Calculated properties

compound	symmetry	system	functional	remark	result
ordered Mg0.25Zn0.75Te	P-4m2, tetragonal	-	DFT (LDA)	-	CBM effective mass 0.10 m₀
SrAuO2	C2/m, monoclinic	ε_[010] = -1%, uniaxial	DFT (r2SCAN)	-	E(ε) − E(0) 0.859 meV per atom; stress along the uniaxial loading direction (positive for tension) -1.554 GPa
Hf2TaSe4Te2	C2/m, monoclinic	-	r2SCAN+D3(BJ)	-	average volume per atom 26.2 A^3/atom
FeAgCu2	I-4m2, tetragonal	-	MACE-MPA-0 (machine-learned potential)	-	average volume per atom 13.7 A^3/atom
ordered Ga0.125Al0.875P0.25As0.75	Pm, monoclinic	(100) biaxial strain, ε∥ = +2%, ε⊥ = 0	GLLB-SC	-	CBM effective mass 0.22 m₀
NiSbSn	R-3m, rhombohedral	-0.5% (0001) biaxial strain	DFT (r2SCAN)	-	εzz (z normal to the (0001) plane) 0.950 %
B2Al4Sb3As3	P3m1, trigonal	-	DFT (PBEsol)	doubtful: the gap is so narrow that the bands may be crossed or inverted	computed direct band gap 0.044 eV
ordered PbCdS1.5Te0.5	R3m, rhombohedral	-	DFT (r2SCAN)	-	CBM effective mass 0.75 m₀